DFT results

Within DFT (r2SCAN), a Zn atom (bonded to 4 O; 2.14 Å from the defect) at an O vacancy (charge +2; the missing O was bonded to 1 In, 1 Ga and 1 Zn; nearest metals In at 1.8 Å, Zn at 2.1 Å, Ga at 2.5 Å, Zn at 2.8 Å and Zn at 3.1 Å) in amorphous InGaZnO4 of low density (5.24 g/cm³) (remark: not checked against measurements; a learned potential made the glass; includes a lasting rearrangement of the glass; without the cell's charged background, about 0.2 eV higher per unit of positive charge; with the core hole its sign may differ) is found to have an initial-state Zn 1s binding energy relative to the average for zinc in the defect-free film of 0.67 eV and an initial-state zinc 1s core-electron binding energy minus that of the same atom without the defect of 0.74 eV.